Computed values

F on N's site next to Mn on Ga's site in wurtzite GaN in P63mc (charge -1, spin 5/2, about C1 symmetry, nucleus: Ga with 4 N at 1.92 to 1.95 Å, 3.24 Å from the atom with the most spin) was studied in HSE06 (remark: the isotropic part lacks core polarization), where its smallest-magnitude principal value of the ⁶⁹Ga hyperfine tensor equals 9.09 MHz, its ⁶⁹Ga A-tensor eigenvalue of intermediate magnitude equals 9.77 MHz and its ⁶⁹Ga A-tensor eigenvalue of largest magnitude equals 11.5 MHz. Within HSE06, H$_\text{i}$-Se$_\text{As}$ in zinc-blende gallium(III) arsenide in No. 216 (charge +1, spin 1/2, about C3v symmetry, nucleus: Ga with 4 As at 2.44 to 2.45 Å, 6.82 Å from the atom with the most spin, mean of 3 alike) (remark: this charge is never the stable one; the isotropic part lacks core polarization) is found to have a smallest-magnitude principal value of the ⁶⁹Ga hyperfine tensor of 30.1 MHz, a ⁶⁹Ga A-tensor eigenvalue of intermediate magnitude of 31.0 MHz and a ⁶⁹Ga A-tensor eigenvalue of largest magnitude of 39.7 MHz. Li$_\text{Ga}$ in monoclinic gallia (charge -1, spin 1/2, on the Ga site with 4 O at a mean 1.84 Å, about Cs symmetry, nucleus: Ga with 4 O at 1.83 to 1.86 Å, 4.27 Å from the atom with the most spin) was studied in HSE06 (remark: the isotropic part lacks core polarization), where its smallest-magnitude principal value of the ⁶⁹Ga hyperfine tensor equals -3.18 MHz, its ⁶⁹Ga A-tensor eigenvalue of intermediate magnitude equals -3.70 MHz and its ⁶⁹Ga A-tensor eigenvalue of largest magnitude equals -4.03 MHz. Within HSE06, Os on Ga's site in InGaZnO4 in P2/m (Ga and Zn ordered in rows, charge 0, spin 3/2, about Cs symmetry, nucleus: Ga with 5 O at 1.92 to 2.00 Å, 3.19 Å from the atom with the most spin) (remark: the isotropic part lacks core polarization) is found to have a smallest-magnitude principal value of the ⁶⁹Ga hyperfine tensor of -17.0 MHz, a ⁶⁹Ga A-tensor eigenvalue of intermediate magnitude of -17.9 MHz and a ⁶⁹Ga A-tensor eigenvalue of largest magnitude of -18.0 MHz.